Compound; Space group; System; Method; Static frequency of the lowest optical mode at Γ at 300 K by SCPH in a learned potential [cm⁻¹]
GaMnO3; P-1; temperature: 300; PET-OMat, anharmonic (SCPH), static frequency at 300 K, on a structure that the potential relaxed and DFT didn't; 96